Compound	Symmetry	Method	Result
Hf2AgIn	P4/mmm, tetragonal	PBEsol	ΔHf -0.12 eV per atom
K2BaSnI6	R3, rhombohedral	MACE-MPA-0 (machine-learned potential)	cell volume per atom 50.6 Å3/atom
AuCuZn4	C2/m, monoclinic	HSE06	calculated electronic band gap 0.00 eV
Mg2SnGeN4	I-4, tetragonal	PBEsol	bulk modulus B 141 GPa